DFT results

1. SnGeO4 in P21/c, (001) slab, 5.1 Å film: HSE06@PBE electron affinity (EA) 6.2 eV